Simulation summary

Ag2Fe2SeTe3 (space group C2) / r2SCAN meta-GGA (remark: not the ground state) / mean density of states in a window of roughly ±0.2 eV centred on EF: 0.596 states/eV per atom / spin polarisation in the vicinity of the Fermi level: -8.44 % / largest local spin magnetic moment μ_spin: 3.559 μ_B
MoAs2 (space group C2/m), +0.8% biaxial strain in the (001) plane / r2SCAN+SOC / mean density of states in a window of roughly ±0.2 eV centred on EF: 0.352 states/eV per atom
cubic Cu3 Ni1 (space group Pm-3m, no. 221) / r2SCAN meta-GGA / mean density of states in a window of roughly ±0.2 eV centred on EF: 0.521 states/eV per atom / mean carrier speed at the Fermi energy: 4.486 10⁵ m/s / arithmetic mean of the Voigt and Reuss shear moduli: 57.24 GPa / Hill Young's modulus EH: 155.1 GPa / elastic stiffness coefficient c11: 214.5 GPa / elastic stiffness coefficient c12: 159.2 GPa
T′-lanthanum cuprate (space group I4/mmm, no. 139), (001) in-plane biaxial strain of -1% / r2SCAN meta-GGA / mean density of states in a window of roughly ±0.2 eV centred on EF: 0.103 states/eV per atom / E_strain: 2.972 meV atom⁻¹ / mean in-plane normal stress in the tension-positive convention: -3.361 GPa
trigonal Pt3 S3 Se1 Te2 (space group P3m1, no. 156), (0001) in-plane biaxial strain of -1.2% / rVV10 / mean density of states in a window of roughly ±0.2 eV centred on EF: 0.369 states/eV per atom / E_strain: 2.879 meV atom⁻¹ / mean in-plane normal stress in the tension-positive convention: -1.807 GPa
hexagonal scandium monotelluride (space group P6_3/mmc, no. 194) / TM / mean density of states in a window of roughly ±0.2 eV centred on EF: 0.546 states/eV per atom
trigonal Mo2 Nb4 V3 (space group P-3m1, no. 164) / AM05 / mean density of states in a window of roughly ±0.2 eV centred on EF: 1.139 states/eV per atom
rhombohedral Au1 Ba1 In1 Zn1 (space group R3m, no. 160) / HSE06 hybrid DFT / mean density of states in a window of roughly ±0.2 eV centred on EF: 0.693 states/eV per atom / mean carrier speed at the Fermi energy: 4.179 10⁵ m/s